formula  space group  system  theory  remark  defect formation energy [eV]
Ti3ZnN  Pm-3m  neutral B interstitial, 35-atom cell, from the pure elements  DFT-PBEsol  -  0.40
Pd7Cu3  C2/m  neutral Cu vacancy (next to 2 Cu and 10 Pd), 30-atom cell, Pd-rich  PET-OMat-S (machine-learned potential)  -  1.12
Ga3Al5N7As  Cm  neutral gallium monovacancy (site 1 of 3), 32-atom supercell, referenced to the pure elements  DFT-HSE06  doubtful: it includes the strain energy of another functional's geometry  1.87
Hf5TiC2N4  P-3m1  neutral titanium-on-hafnium antisite defect (site 2 of 3), 36-atom supercell, referenced to the pure elements  PET-MAD-S 1.6 (machine-learned potential)  -  -0.06
Ba2SiS4  P21/m  neutral S vacancy (site 1 of 3), 28-atom cell, from the pure elements  WC  doubtful: it includes the strain energy of another functional's geometry  2.91
Tl4ZrTe4  C2/m  neutral thallium monovacancy (5-fold site), 27-atom supercell, referenced to the pure elements  DFT-HSE06  doubtful: it includes the strain energy of another functional's geometry  1.17
RuRhPt2Al4  P4mm  neutral aluminum monovacancy (next to 8 Pt), 32-atom supercell, referenced to the pure elements  DFT-r2SCAN  -  1.35
K2PbZrSe4  P2/m  neutral Se interstitial, 32-atom cell, from the pure elements  BLYP  doubtful: it includes the strain energy of another functional's geometry  2.05
ZrTiNb2N4  P3m1  neutral Ti vacancy, 32-atom cell, from the pure elements  TM  doubtful: it includes the strain energy of another functional's geometry  4.14
KCa2O6I  R3  neutral calcium monovacancy (site 1 of 2), 40-atom supercell, referenced to the pure elements  LAK  doubtful: it includes the strain energy of another functional's geometry  9.81
YLu2TaO7  Cmcm  neutral Lu-on-Y antisite, 44-atom cell, from the pure elements  DFT-r2SCAN  -  0.42
TiCo6Al5  Cmmm  neutral aluminum monovacancy (site 2 of 3), 36-atom supercell, referenced to the pure elements  DFT-PBEsol  -  3.24
Pb7S5Se2  I4/mmm  neutral lead-on-selenium antisite defect, 28-atom supercell, referenced to the pure elements  DFT-r2SCAN  -  2.35
HgZnC4N4S4  P1  neutral C-on-N antisite, 28-atom cell, from the pure elements  DFT-r2SCAN  -  3.25
Sr2Au4Ga3Al  P-4m2  neutral Ga vacancy (5-fold site), 30-atom cell, from the pure elements  rev-vdW-DF2  doubtful: it includes the strain energy of another functional's geometry  1.24
Ge4Si3  I-4m2  neutral germanium-on-silicon antisite defect (site 2 of 3), 70-site supercell, μ_Si at the Si-rich limit  SevenNet-0 (machine-learned potential)  -  -0.02